DFT results

According to PBEsol ΔSCF on r2SCAN+rVV10 geometries, an S atom (in C2H5S; bonded to C, and to La of the surface; accepting 4 H bonds from O) of reacted EtSH (split into C2H5S (on La) and H (on O)) on hydroxylated hexagonal La2O3(0001) (10.0 OH/nm²) (coverage 0.83 per nm²) (remark: its lab check passed, but had no case like this; one of several forms of this termination; the surface is metastable, as it has a lower form; other products may be lower; a little less sure, as it converged slowly) has a S 2p3/2 binding energy (referenced to the vacuum level of the adsorbate-free surface, calibrated to one measured line) of 165.02 eV.

According to ωB97X-D3(BJ), gaseous NbF5(CO)⁻ (doublet, anion of: carbonylpentafluoroniobium) has a zero-point energy of 0.470 eV, a harmonic frequency of the softest vibrational mode of 59 cm⁻¹ and a largest harmonic wavenumber of 2080 cm⁻¹.

At the HISS level, an yttrium atom occupying a silicon lattice site (Y_Si) in zinc-blende SiGe (F-43m, no. 216) (an ordered alloy, net spin 0 μB at charge +1 and 1 μB at charge 0) (remark: one vibration describes it poorly; such barriers missed their lab check, and real ones can be far lower) shows a classical hole trapping barrier from configuration-coordinate potential energy curves, defect charge 0 before capture of 0.05 eV.

According to PW6B95-D3(BJ)//ωB97X-D3(BJ), the gas-phase addition RuO4 + BH3 → RuH(O)3(BH2O) (remark: not checked against measurements; a species has a lower, rearranged form) has a reaction enthalpy ΔH_r (298 K) of -84.0 kJ/mol.

At the r²SCAN level, Mo interstitial in a-Zn2SiO4 (Fermi level at mid-gap) (remark: not checked against measurements; a learned potential made the glass; a higher charge may be more stable) shows a charge state with the lowest formation energy of 3 e.

According to DFT-LDA, a coherent rutile TiO2/GeO2 multilayer with periodic (110) stacking (1 and 3 cation planes in turn, stress-free, space group Pmm2, the ideal rutile cell's axes a ≤ b, single domain at 0 K and fixed strain) (remark: the same calculation in r2SCAN+rVV10 missed its lab check; functionals disagree on whether it's polar; the cell is polar, so this may be a frozen ferroelectric's response; undoped rutile TiO2 comes out much too soft) has a Tr(ε_static)/3 of 65.3, a total (electronic + ionic) out-of-plane dielectric constant of 18.8, a total (electronic + ionic) dielectric constant along a of 22.6, an ε_b(0) of 22.6 and an ε_c(0) of 151.

According to PBEsol ΔSCF on HSE06 geometries, an O atom (bonded to 2 Si at 1.64 Å with an angle of 131°; 3.1 Å from the defect's centre; 0.9 Å into the amorphous SiO2 from the interface at the Si face (0001) of 4H-SiC) at a regular C-C bond with added H (charge 0; spin moment 1 μB; 1.0 Å into the 4H-SiC from the interface at the Si face (0001) of 4H-SiC) in a stack of SiO2 on the polar faces of 4H-SiC (model 4) (remark: atoms' shifts narrowly missed their lab check; one small model of the interface; the passivant doesn't stay bonded at the defect; the named bond stays whole, and another breaks) has an initial-state (IS) core-level shift ΔE_IS of O 1s, with the mean binding energy inside the defect-free amorphous SiO2 taken as zero of -0.20 eV and a final-state term in ΔE_B(O 1s), taking the interior mean of the defect-free amorphous SiO2 as zero of -0.64 eV.

According to HSE, Re on Zr's site in monoclinic ZrO2 (P21/c) (with the pure elements as reservoirs) (remark: a hybrid suits this metal reservoir poorly; not checked against measurements) has a defect formation energy of the -1 charge state for E_F at the valence band edge of 12.29 eV.